DFT results

Compound; Space group; Functional; Result
ScRh2Ge; I4/mmm; DFT-r2SCAN; "scandium 3d occupation number per atom 1.9; scandium 3d band centre (filled states only, Fermi level at zero) -3.01 eV; rhodium 4d occupation number per atom 8.4; rhodium 4d band centre (filled states only, Fermi level at zero) -2.98 eV; germanium 4s occupation number per atom 1.4; germanium 4s band centre (filled states only, Fermi level at zero) -9.78 eV"
rhombohedral Ba3MgRhO6; R-3c; DFT-r2SCAN; "barium 5p occupation number per atom 5.8; Ba 5p-band center vs. VBM (occupied states) -11.70 eV; rhodium 4d occupation number per atom 7.0; Rh 4d-band center vs. VBM (occupied states) -3.32 eV; oxygen 2p occupation number per atom 5.2; O 2p-band center vs. VBM (occupied states) -2.72 eV"
SrMgBe2F8; C2/m; DFT-r2SCAN; "fluorine 2p occupation number per atom 5.7; F 2p-band center vs. VBM (occupied states) -1.88 eV"
orthorhombic LaScCo10; Pmmm; DFT-r2SCAN; "lanthanum 5d occupation number per atom 2.6; lanthanum 5d band centre (filled states only, Fermi level at zero) -2.77 eV; lanthanum 4f occupation number per atom 0.2; lanthanum 4f band centre (filled states only, Fermi level at zero) -1.88 eV; scandium 3d occupation number per atom 1.9; scandium 3d band centre (filled states only, Fermi level at zero) -2.61 eV"
orthorhombic SrLa3In2; Pmm2; DFT-r2SCAN; "lanthanum 5d occupation number per atom 2.2; lanthanum 5d band centre (filled states only, Fermi level at zero) -1.19 eV; lanthanum 4f occupation number per atom 0.1; lanthanum 4f band centre (filled states only, Fermi level at zero) -0.72 eV; indium 5s occupation number per atom 1.3; indium 5s band centre (filled states only, Fermi level at zero) -5.09 eV"
tetragonal Ti3Rh2Zn; P4/mmm; DFT-r2SCAN; "titanium 3d occupation number per atom 2.9; titanium 3d band centre (filled states only, Fermi level at zero) -2.35 eV; rhodium 4d occupation number per atom 8.3; rhodium 4d band centre (filled states only, Fermi level at zero) -3.58 eV; zinc 3d occupation number per atom 9.9; zinc 3d band centre (filled states only, Fermi level at zero) -7.53 eV"
tetragonal YAuIn2; P4/mmm; DFT-r2SCAN; "indium 5p occupation number per atom 2.1; indium 5p band centre (filled states only, Fermi level at zero) -2.98 eV"
rhombohedral Ti2Co2Sn; R-3m; DFT-r2SCAN; "tin 5p occupation number per atom 3.3; tin 5p band centre (filled states only, Fermi level at zero) -4.15 eV"